Compound & Symmetry & System & Functional & Remark & Result \\
\hline
CuIn₄ & I4/mmm & +3% uniaxial deformation along [001], cell otherwise fixed & GGA-PBE & - & mean nearest-neighbour (NN) spacing 3.054 Å; minimum first-shell distance around In 2.888 Å; longest In bond length in the first coordination shell 3.504 Å \\
GeSi₆ & R3m & +2% biaxial strain parallel to (0001), zero out-of-plane strain & GGA-PBEsol & - & mean nearest-neighbour (NN) spacing 2.378 Å; minimum first-shell distance around Ge 2.415 Å; longest Ge bond length in the first coordination shell 2.418 Å \\
Al3Co4 & R-3m & on the lattice of Fe3Co4 & DFT-LDA & - & mean nearest-neighbour (NN) spacing 2.371 Å; mean distance between the aluminum site and the 12 closest atoms 2.386 Å \\
K₂BiSbF₁₂ & Cmmm & +3% uniaxial deformation along [100], cell otherwise fixed & GGA-PBEsol & - & mean nearest-neighbour (NN) spacing 2.046 Å \\
GaAlSb₂ & P3m1 & +2% biaxial strain parallel to (112̄0), zero out-of-plane strain & GGA-PBEsol & - & mean nearest-neighbour (NN) spacing 2.684 Å; minimum first-shell distance around Ga 2.682 Å; longest Ga bond length in the first coordination shell 2.701 Å \\
MgCoO₂ & Pmc2₁ & -2.25% biaxial strain parallel to (001), zero out-of-plane strain & GGA-PBEsol & - & mean nearest-neighbour (NN) spacing 1.920 Å; minimum first-shell distance around O 1.916 Å; longest O bond length in the first coordination shell 1.953 Å \\
CdSnO₂ & - & isolated sheet & GGA-PBE & - & mean nearest-neighbour (NN) spacing 2.232 Å; separation of the outermost nuclei along the surface normal 1.742 Å; unit cell dimension a 4.163 Å; mean distance between the cadmium site and the 4 closest atoms 2.204 Å \\
Pd7Al2Ga2 & P-6m2 & on the lattice of Ni7Al2Ga2 & GGA-PBE & - & mean nearest-neighbour (NN) spacing 2.398 Å; average Pd-site bond length (first coordination sphere) 2.574 Å \\
hcp Fe & P6₃/mmc & +2.25% biaxial strain parallel to (101̄0), zero out-of-plane strain & GGA-PBE & doubtful & mean nearest-neighbour (NN) spacing 2.446 Å; minimum first-shell distance around Fe 2.446 Å; longest Fe bond length in the first coordination shell 2.514 Å \\
ScInSb₂Se₆ & - & isolated sheet & GGA-PBEsol & - & mean nearest-neighbour (NN) spacing 2.700 Å; separation of the outermost nuclei along the surface normal 6.667 Å; unit cell dimension a 3.927 Å; cell parameter along the b axis 6.913 Å; average Se-site bond length (first coordination sphere) 2.805 Å \\
Sc₂Hf₅ZrN₂ & Amm2 & -2.25% biaxial strain parallel to (100), zero out-of-plane strain & GGA-PBEsol & - & mean nearest-neighbour (NN) spacing 2.329 Å; minimum first-shell distance around Hf 2.140 Å; longest Hf bond length in the first coordination shell 2.354 Å \\
K₂Zn₃P₂Br₂ & Ima2 & shear strain of +3% between the [001] and [100] directions & GGA-PBE & - & mean nearest-neighbour (NN) spacing 2.612 Å; minimum first-shell distance around K 3.395 Å; longest K bond length in the first coordination shell 4.367 Å \\